At the rev-vdW-DF2 level, a sheet of alpha-PtO2 (P-3m1) (4 layers) shows an electron effective mass of 0.92 m_e.

According to MACE-MPA-0+D3(BJ) (machine-learned potential), BiSb3Se2Te4 (Cm) has a softest optical mode frequency at q = 0 (negative if unstable) of 44.88 cm^-1.

According to LDA, a neutral Ti vacancy (next to 6 N) in Ti2VCN2 (P3m1, trigonal) (24-atom cell, from the pure elements) (remark: doubtful: it includes the strain energy of another functional's geometry) has a formation enthalpy of 4.4 eV.

According to LDA, the ordered In0.5Al0.5As0.5Sb0.5(11-20) surface (R3m, rhombohedral) (8.6 Å film) has a computed band gap E_g of 0.9 eV.

At the PBE level, the SnSb(100) surface (I-4m2, tetragonal) (5.9 Å film) shows a WF of 4.0 eV.

At the SevenNet-0+D3(BJ) (machine-learned potential) level, BiSbBr6 (C2, monoclinic) shows a ΔH_f of -0.9 eV atom⁻¹.

At the PBEsol level, BiSbSe3 (Cc, monoclinic) shows a shortest nearest-neighbor distance of 2.643 angstrom.

According to MACE-MPA-0 (machine-learned potential), BeZnSeTe (P3m1, trigonal) has an average volume per atom of 23 Å3/atom.

At the vdW-DF-C09 level, alpha-MoSi2 (I4/mmm, tetragonal) shows a computed band gap E_g of 0.0 eV.

According to HSE06@PBE, the antifluorite Li2Se(110) surface (Fm-3m, cubic) (8.5 Å film) has an E_vac − E_VBM of 5.8 eV.

At the PBE level, an As-for-S substitution (site 5 of 6) in ordered Hf0.75Zr0.25S1.5Se0.5 (Cm, monoclinic) (1 in 12) (remark: doubtful) shows a M_tot per cell of 0.445 μ_B and a maximum site-projected spin moment of 0.232 μ_B.

At the PBEsol+U level, the ordered Mg0.5Zn0.5O(11-20) surface (P3m1, trigonal) (8.2 Å film) (remark: doubtful: it includes the strain energy of another functional's geometry) shows a surface formation energy of 1.3 J m-2.

In the lab, the (110) surface of GaP (F-43m) shows a surface energy of 0.94 J/m² ((110) face, fracture energy, fracture experiments). According to PET-OMAD-S (machine-learned potential), the zinc-blende GaP(110) surface (9.6 Å film) has a surface formation energy of 0.9 J m-2.

At the PBEsol level, a film, in (10-10) orientation, of Ta2C (about 11 Å thick, with Nb for the outermost Ta) shows an average nearest-neighbor distance of 2.146 angstrom, a separation of the outermost nuclei along the surface normal of 9.381 angstrom and a nearest-neighbour separation between a substitutional atom and the host film of 2.095 angstrom.

According to LDA, neutral In on the Sc site (site 2 of 2) in ordered Sc0.8In0.2N (R-3m, rhombohedral) (30-atom cell, from the pure elements) (remark: doubtful: it includes the strain energy of another functional's geometry) has a formation enthalpy of 4.6 eV.

At the MACE-MPA-0 (machine-learned potential) level, LiBaPdH3 (P63/mmc, hexagonal) shows a ΔH_f of -0.5 eV atom⁻¹.

At the r2SCAN level, GeTiO4 (P-421m) shows a computed minimum direct energy gap of 1.966 eV.

At the r2SCAN+SOC level, the YRu2P2(100) surface (I4/mmm, tetragonal) (4.0 Å film) shows a density of states within about 0.2 eV of the Fermi energy of 0.668 states/eV per atom.

As measured, AlN (P63mc) has an ionisation energy of 9.5 eV (air-exposed epitaxial film, unchanged after sputter and anneal, synchrotron ARUPS). At the PBEsol level, the wurtzite AlN(10-10) surface (P63mc, hexagonal) (8.1 Å film) shows an E_vac − E_VBM of 5.7 eV.

According to PBEsol, FeGa (Pm-3m, cubic) has a density of states within about 0.2 eV of the Fermi energy of 1.154 states/eV per atom, a ⟨v_F⟩ of 2.797 10⁵ m/s, a spin polarization near E_F of -73.99 % and a maximum site-projected spin moment of 0.725 μ_B.

As measured, Fe (Im-3m) has an ordered moment of 2.175 μB (α, for Fe, 300 K, spin moment). According to AM05, bcc Fe (Im-3m, cubic) has a density of states within about 0.2 eV of the Fermi energy of 0.933 states/eV per atom, a ⟨v_F⟩ of 4.123 10⁵ m/s, a spin polarization near E_F of 46.30 % and a maximum site-projected spin moment of 2.123 μ_B.

According to HSEsol, a free-standing 2D crystal of BiVP2Br2 (Pm, monoclinic) (1 layer) (remark: doubtful: this k-mesh is coarse for a metal) has a WF of 6.2 eV.

At the PBE level, a neutral C-on-N antisite (site 2 of 2) in Hf2TiCN2 (Imm2) (30-atom cell, from the pure elements) shows a formation enthalpy of 1.6 eV.

At the PBEsol level, an As-for-C substitution in CSi7 (Amm2, orthorhombic) (1 in 4) shows a unit-cell parameter a of 3.717 angstrom, a length of lattice vector b of 7.416 angstrom, a cell length c of 10.44 angstrom, a mean dopant–neighbour distance over the 4 closest atoms of 2.491 angstrom and a relative variation of the volume per atom of 3.944 %.

At the LDA level, a free-standing 2D crystal of β-H2NiO2 (1 layer) shows a hole eff. mass (directional harmonic avg.) of 1.207 m_e and a maximum site-projected spin moment of 1.579 μ_B.

According to HSE06@PBE, CsRbSiAs2 (Ima2, orthorhombic) has a computed width of the largest electronic gap close to E_F of 1.732 eV and a computed HOMO-LUMO energy gap ΔE_HL of 1.732 eV.

At the SevenNet-0+D3(BJ) (machine-learned potential) level, ordered Ba0.5Sr0.5TiO3 (I4mm, tetragonal) shows a ΔH_f of -3.2 eV atom⁻¹.

At the PET-MAD-S 1.6 (machine-learned potential) level, the ordered In0.5Al0.5P0.5As0.5(11-20) surface (R3m, rhombohedral) (4.1 Å film) shows a surface formation energy of 0.6 J m-2.

According to PBE, TiPdSi2 (P21/m) has a softest optical mode frequency at q = 0 (negative if unstable) of 88.31 cm^-1.

At the PBEsol level, the VW2Si6(010) surface (C2/m, monoclinic) (6.7 Å film) shows a surface formation energy of 2.5 J m-2.

At the PBE level, the Mg3Cd3S3Te2Se(10-10) surface (P31m, trigonal) (13.0 Å film) shows an electron affinity of 4.2 eV.

At the PBE level, the orthorhombic NiGe(100) surface (5.3 Å film) (remark: doubtful: it includes the strain energy of another functional's geometry) shows a surface formation energy of 1.5 J m-2.